Calculated properties

We ran GGA-PBEsol on Ag2CdCl6Ge (R3, rhombohedral) and found that its computed electronic band gap is 2.35 eV.

We ran DD-RSH-CAM on Cu2O4ScY (P-3m1, trigonal) and found that its computed electronic band gap is 4.80 eV.